Calculated properties

Cu2ZnSnSe4 (space group I-42m), at 300 K
functional: DFT (r2SCAN)
lattice thermal conductivity (a): 7.5 W/(m K)
lattice thermal conductivity (b): 7.5 W/(m K)
lattice thermal conductivity (c): 6.8 W/(m K)
experimental value: thermal conductivity 3.2 W/(m K) (stannite, 298 K)

Y3ScO6 (space group Ia-3), holes
functional: r2SCAN with spin–orbit coupling
remark: The holes are so heavy that they may hop rather than move in bands, which the calculation assumes
Seebeck coefficient at 300 K (doping 1e+18 per cm³): 763 μV/K
Seebeck coefficient at 300 K (doping 1e+19 per cm³): 564 μV/K
Seebeck coefficient at 300 K (doping 1e+20 per cm³): 366 μV/K
Seebeck coefficient at 300 K (doping 1e+21 per cm³): 169 μV/K